Calculated properties

1. Mn2TiO6 [P42/mnm]: r2SCAN+U spin polarisation of a current along its best direction 0.0 %, largest altermagnetic splitting 0.00 eV, mean altermagnetic splitting 0.000 eV, lead of the best altermagnetic order over the best other -3.2 meV per magnetic atom
2. ScCaNaF6 [P3, #143]: DFT-r2SCAN net magnetic moment 0.0 μB/atom